Calculated properties

A15 PtCr3, Re substituting for Pt, 25% Re doping by PBEsol+DMFT → largest screened d-shell local moment in the paramagnetic phase 0.450 Bohr magnetons, instantaneous d-shell moment (maximum over sites) 2.076 Bohr magnetons
hexagonal NiZr2AsP [No. 194], (11-20) surface plane, d_slab = 3.8 Å by PBEsol+DMFT → largest screened d-shell local moment in the paramagnetic phase 0.089 Bohr magnetons, instantaneous d-shell moment (maximum over sites) 1.001 Bohr magnetons, QP mass enhancement 1.094
Ba2TaRuO6 [Fm-3m] by PBEsol+DMFT → largest screened d-shell local moment in the paramagnetic phase 0.878 Bohr magnetons, instantaneous d-shell moment (maximum over sites) 1.375 Bohr magnetons
rhombohedral TaInNi2O6 [No. 146] by PBEsol+DMFT → largest screened d-shell local moment in the paramagnetic phase 1.875 Bohr magnetons, instantaneous d-shell moment (maximum over sites) 1.911 Bohr magnetons
tetragonal CoCrV2 [No. 123], neutral Cr vacancy, supercell size: 32 atoms by PBEsol+DMFT → largest screened d-shell local moment in the paramagnetic phase 0.505 Bohr magnetons, instantaneous d-shell moment (maximum over sites) 1.926 Bohr magnetons
cubic AlPtFeHf [No. 216], In substituting for Al, sublattice concentration 1/8 by PBEsol+DMFT → largest screened d-shell local moment in the paramagnetic phase 1.357 Bohr magnetons, instantaneous d-shell moment (maximum over sites) 1.996 Bohr magnetons
trigonal AlCo2Si2 [No. 164], Be substituting for Si, 25% Be doping by PBEsol+DMFT → largest screened d-shell local moment in the paramagnetic phase 0.144 Bohr magnetons, instantaneous d-shell moment (maximum over sites) 1.314 Bohr magnetons
tetragonal Ga6AuAgTi8 [No. 139] by PBEsol+DMFT → largest screened d-shell local moment in the paramagnetic phase 0.310 Bohr magnetons, instantaneous d-shell moment (maximum over sites) 1.679 Bohr magnetons, QP mass enhancement 1.298
monoclinic VTiTa4O12 [No. 8] by PBEsol+DMFT → largest screened d-shell local moment in the paramagnetic phase 2.850 Bohr magnetons, instantaneous d-shell moment (maximum over sites) 2.969 Bohr magnetons
TaRhAl2 [P4/mmm] by PBEsol+DMFT → largest screened d-shell local moment in the paramagnetic phase 0.044 Bohr magnetons, instantaneous d-shell moment (maximum over sites) 1.108 Bohr magnetons, QP mass enhancement 1.028
Fe2S3N [Pm] by PBEsol+DMFT → largest screened d-shell local moment in the paramagnetic phase 0.985 Bohr magnetons, instantaneous d-shell moment (maximum over sites) 1.763 Bohr magnetons, QP mass enhancement 4.067
hexagonal Ga3RuZr2 [No. 194], neutral Zr vacancy, supercell size: 36 atoms by PBEsol+DMFT → largest screened d-shell local moment in the paramagnetic phase 0.098 Bohr magnetons, instantaneous d-shell moment (maximum over sites) 1.501 Bohr magnetons
L10 PdMn, Ge substituting for Pd, sublattice concentration 1/16 by PBEsol+DMFT → largest screened d-shell local moment in the paramagnetic phase 3.932 Bohr magnetons, instantaneous d-shell moment (maximum over sites) 4.017 Bohr magnetons
orthorhombic Pd2W [No. 71] by PBEsol+DMFT → largest screened d-shell local moment in the paramagnetic phase 0.020 Bohr magnetons, instantaneous d-shell moment (maximum over sites) 0.811 Bohr magnetons
cubic Cu3Cr4YO12 [No. 204] by PBEsol+DMFT → largest screened d-shell local moment in the paramagnetic phase 2.241 Bohr magnetons, instantaneous d-shell moment (maximum over sites) 2.602 Bohr magnetons
Mg2HfFeRh4 [P4/mmm] by PBEsol+DMFT → largest screened d-shell local moment in the paramagnetic phase 2.976 Bohr magnetons, instantaneous d-shell moment (maximum over sites) 3.101 Bohr magnetons